GGA-PBE gives PtCo3Si4 (#146) (+1% strain applied along the [0001] axis) a N(E) within ~0.2 eV of EF of 0.441 states/eV per atom, a strain energy Es of 0.850 meV per atom and an axial stress under uniaxial loading (tensile positive) of 2.370 GPa.